Computed values

[r²SCAN] Cu4Mo5O17 (P-1), (1-10) surface, ending in O over Cu, O and 2 O: surface formation energy = 0.4 J/m2
[r²SCAN] SrSi2B2O8 (Pnma), (001) surface, ending in 2 O over SrB2O: surface formation energy = 0.9 J/m2
[r²SCAN] orthorhombic YIrSi(100) surface (#62), terminated by half a layer of Y, with Ir beneath: surface formation energy = 1.8 J/m2
[r²SCAN] tetragonal Zr₂Sb(110) surface (#139), terminated by half a layer of Zr, with ZrSb beneath: surface formation energy = 1.4 J/m2
[r²SCAN] hexagonal TaV₂B₆(112̄1) surface (#191), terminated by 3 B, with TaV₂ beneath: surface formation energy = 2.0 J/m2
[r²SCAN] orthorhombic CuInS₂ (copper indium sulfide) (#33), (100) surface plane, CuInS-terminated, with S beneath: surface formation energy = 0.5 J/m2
[r²SCAN] TiNb2C3 (C2/m), (010) surface, ending in TiNbC2 over Nb2C2: surface formation energy = 3.4 J/m2
[r²SCAN] Pt2In3 (P-3m1), (01-11) surface, ending in In over Pt: surface formation energy = 0.9 J/m2
[r²SCAN] tetragonal U₃Si₂C₂(101) surface (#139), Si-terminated, with C beneath: surface formation energy = 1.9 J/m2
[r2SCAN+rVV10] rhombohedral TlErS₂(0001) surface (#166), terminated by half a layer of Tl, with S beneath: surface formation energy = 0.3 J/m2
[r²SCAN] monoclinic PdPt₂F₉(101) surface (#5), PtF₂-terminated, with F beneath: surface formation energy = 0.2 J/m2
[r2SCAN+U] monoclinic lithium hexafluorotitanate(III), (310) surface plane, Li-terminated, with Li₂F₃, 3 F, Li and LiF₂ beneath: surface formation energy = 0.4 J/m2
[r²SCAN] orthorhombic HgP₂(110) surface (#33), Hg-terminated, with HgP₂ beneath: surface formation energy = 0.4 J/m2
[r²SCAN] orthorhombic Eu₂AuGe₃(001) surface (#69), terminated by half a layer of Eu, with 2 Ge beneath: surface formation energy = 1.0 J/m2
[r²SCAN] rhombohedral Al₂S₃ (aluminium sulfide) (#167), (0001) surface plane, Al-terminated, with 3 S beneath: surface formation energy = 0.3 J/m2
[r²SCAN] cubic CoNi₃Si₈(111) surface (#221), terminated by 4 Si, with CoNi₃ beneath: surface formation energy = 1.3 J/m2
[r²SCAN] Ti2Ni (Fd-3m), (100) surface, ending in half a plane of Ti over 2 Ni: surface formation energy = 2.2 J/m2
[r²SCAN] Li3NdBi2 (P-3m1), (0001) surface, ending in half a plane of Li over Li and Bi: surface formation energy = 0.5 J/m2
[r²SCAN] SrGeO3 (Pm-3m), (100) surface, ending in half a plane of SrO over GeO2: surface formation energy = 1.4 J/m2
[r2SCAN+U+rVV10] triclinic CoSeO₄·5H₂O(011) surface (#2), terminated by O (out of OH₂), with 2 H (out of OH₂) and H beneath: surface formation energy = 0.3 J/m2
[r2SCAN+rVV10] monoclinic InTe₂Se(001) surface (#11), Te-terminated, with Te and In beneath: surface formation energy = 0.2 J/m2
[r2SCAN+rVV10] tetragonal CH₅B₉Br₅Cs(001) surface (#129), terminated by half a layer of Cs, with Br beneath: surface formation energy = 0.2 J/m2
[r²SCAN] orthorhombic Sr₂Si₅N₈(010) surface (#31), Si-terminated, with 2 N beneath: surface formation energy = 2.3 J/m2
[r²SCAN] monoclinic Sc₈CoNi₂(100) surface (#12), terminated by half a layer of Co, with Sc beneath: surface formation energy = 1.4 J/m2